Calculated properties

PBEsol (partly with r2SCAN force constants) + T-matrix and Boltzmann transport run on beta-silicon nitride, niobium atom occupying a silicon lattice site, charge +1, no free-carrier scattering, averaged over directions (remark: the same calculation in r2SCAN missed its lab check on dopants that give free carriers; the defect's scattering is probably a little low; may not be converged in the phonon mesh; this method makes the pure crystal's conductivity far too high) finished: phonon thermal conductivity at 300 K and a defect density of 1 × 10¹⁷ cm⁻³ = 162 W/m·K, lattice thermal conductivity at 300 K for a defect concentration of 1 × 10¹⁸ cm⁻³ = 157 W/m·K, κL at 300 K with 1 × 10¹⁹ defects/cm³ = 128 W/m·K, κ_latt(300 K) at a defect concentration of 1×10²⁰ cm⁻³ = 64.1 W/m·K
HSE06 (partly with r2SCAN force constants) + T-matrix and Boltzmann transport run on diamond (carbon), substitutional gallium dopant, charge -1, no free-carrier scattering, 1e20 defects/cm³ (remark: the same calculation in r2SCAN missed its lab check on dopants that give free carriers) finished: lattice thermal conductivity κL at 300 K in the mass-only approximation for defect scattering = 675 W/m·K, lattice thermal conductivity at 300 K with defect scattering from force-constant changes only = 1220 W/m·K
HSE06 (partly with r2SCAN force constants) + T-matrix and Boltzmann transport run on MgO (Fm-3m), Pt on Mg's site, neutral, 2 unpaired electrons, 1e20 defects/cm³ (remark: the same calculation in r2SCAN missed its lab check; leaves out scattering by the defect's spin or reorientation) finished: lattice thermal conductivity κL at 300 K in the mass-only approximation for defect scattering = 42.1 W/m·K, lattice thermal conductivity at 300 K with defect scattering from force-constant changes only = 48.0 W/m·K
r2SCAN + T-matrix and Boltzmann transport run on β-gallia (C2/m, No. 12), phosphorus atom occupying an oxygen lattice site, threefold (two tetrahedral Ga neighbors) O site, charge -1, P relaxed off the site, no free-carrier scattering, 1e20 defects/cm³, averaged over directions (remark: this method missed its lab check on dopants that give free carriers; the defect's scattering is probably a little low) finished: 300 K lattice thermal conductivity with phonon MFPs boundary-limited to 20 nm = 5.05 W/m·K, 300 K lattice thermal conductivity with phonon MFPs boundary-limited to 100 nm = 7.72 W/m·K, 300 K lattice thermal conductivity with phonon MFPs boundary-limited to 1000 nm = 11.5 W/m·K
r2SCAN + T-matrix and Boltzmann transport run on alpha-aluminium oxide (R-3c, No. 167), carbon atom occupying an oxygen lattice site, charge -1, 1 unpaired electron, no free-carrier scattering, 1e20 defects/cm³, averaged over directions (remark: this method missed its lab check on dopants that give free carriers; the defect's scattering is probably a little low; leaves out scattering by the defect's spin or reorientation) finished: lattice thermal conductivity at 300 K with defect scattering from force-constant changes only = 36.7 W/m·K
PBEsol (partly with r2SCAN force constants) + T-matrix and Boltzmann transport run on zinc-blende gallium(III) arsenide (F-43m, No. 216), sodium atom occupying a gallium lattice site, charge -2, no free-carrier scattering, 1e20 defects/cm³ (remark: the same calculation in r2SCAN missed its lab check on dopants that give free carriers; rough, as an atom is too loosely held to be harmonic) finished: lattice thermal conductivity κL at 300 K in the mass-only approximation for defect scattering = 32.1 W/m·K
HSE06 (partly with r2SCAN force constants) + T-matrix and Boltzmann transport run on 4H-silicon carbide, oxygen in an interstitial position, 4H polytype, charge -2, no free-carrier scattering, averaged over directions (remark: the same calculation in r2SCAN missed its lab check on dopants that give free carriers; the defect's scattering is probably a little low) finished: phonon thermal conductivity at 300 K and a defect density of 1 × 10¹⁷ cm⁻³ = 471 W/m·K, lattice thermal conductivity at 300 K for a defect concentration of 1 × 10¹⁸ cm⁻³ = 467 W/m·K, κL at 300 K with 1 × 10¹⁹ defects/cm³ = 431 W/m·K, κ_latt(300 K) at a defect concentration of 1×10²⁰ cm⁻³ = 287 W/m·K, κph (T = 300 K, n_def = 1 × 10²¹ cm⁻³) = 120 W/m·K
r2SCAN + T-matrix and Boltzmann transport run on zinc-blende indium(III) arsenide, calcium atom occupying an indium lattice site, charge -1, no free-carrier scattering, 1e20 defects/cm³ (remark: this method missed its lab check on dopants that give free carriers; the host's gap nearly or wholly closes in this functional) finished: lattice thermal conductivity κL at 300 K in the mass-only approximation for defect scattering = 20.1 W/m·K